Ta₃IrN (Cmcm) / DFT-r2SCAN / plasma energy ħω_p: 3.77 eV / Fermi velocity vF (rms): 3.66 ×10⁵ m/s / ρλ: 13.6 ×10⁻¹⁶ Ω m² / ħω_p,min: 3.30 eV / largest intraband plasma frequency: 4.05 eV / resistivity scaling figure of merit ρλ for the best axis: 11.8 ×10⁻¹⁶ Ω m²
CuPtO₄ (P2₁/c) / DFT-r2SCAN / first-neighbor distance r(Cu–O): 1.95 angstrom / first-neighbor distance r(Pt–O): 1.95 angstrom
C₆H₁₆Cl₂N₂O₃ (P2₁) / r2SCAN+rVV10 shifted to the HSE06 gap / long-wavelength limit of the optical refractive index n∞: 1.56 / high-frequency dielectric constant: 2.44 / index of refraction at 589 nm: 1.57 / long-wavelength Δn: 0.050 / birefringence at a wavelength of 589 nm: 0.052 / constringence: 62
MgNiF₅ (P2₁/c) / r2SCAN+U / electron effective mass: 11.00 m₀
Pt₂Cu₅B (Pbam) / DFT-r2SCAN / absorptive part of the interband relative permittivity at 3 eV: 9.4 / absorptive part of the interband relative permittivity at 5 eV: 6.0
C11H7O3Re (P-1) / r2SCAN+rVV10 / energy above hull (E_hull): 266 meV per atom / cohesive energy per atom: 5.54 eV atom⁻¹ / D_calc: 2.61 g/cm³ / ΔEf with SOC: -0.188 eV atom⁻¹
Y6Ir5Cu (Immm) / DFT-r2SCAN / mean Bader atomic volume of yttrium: 14.1 Å³ / mean Bader atomic volume of iridium: 27.2 Å³ / mean Bader atomic volume of copper: 19.9 Å³
Zr₃PdPt₂InAl₂ (Amm2) / DFT-r2SCAN / first-neighbor distance r(Pd–Al): 2.56 angstrom / first-neighbor distance r(Pt–Al): 2.68 angstrom / first-neighbor distance r(Pd–In): 2.71 angstrom / first-neighbor distance r(Zr–Pt): 2.76 angstrom / first-neighbor distance r(Zr–Pd): 2.80 angstrom
Ba₂SrLaO₄ (P2/m) / DFT-r2SCAN / EFG Vzz (Sr): 4.52 ×10²¹ V/m² / EFG asymmetry (Sr): 0.30 / magnitude of CQ(Sr): 33.3 MHz / highest Sr NQR frequency: 5.51 MHz / EFG Vzz (La): 9.38 ×10²¹ V/m² / EFG asymmetry (La): 0.04
Sc₄RhZn₂In (R3̄m) / DFT-r2SCAN / B0: 92 GPa
Na2BaMn(PO4)2 (P-3m1) / r2SCAN+U / volume dependence of the magnetic moment, ∂ln m/∂ln V: 0.02 / modulus of hydrostatic compression: 85.7 GPa
Cs₃Pm₃PaS₈ (R3̄m) / r2SCAN+rVV10 / n-type DOS effective mass: 0.41 m₀ / 300 K effective density of conduction-band states NC: 6.6e+18 per cm³ / CB1–CB2 separation within the CBM spin channel: 0.27 eV / energy separation to the opposite-spin conduction band minimum: 0.07 eV / valence-band density-of-states effective mass: 8.3 m₀ / NV (300 K): 6e+20 per cm³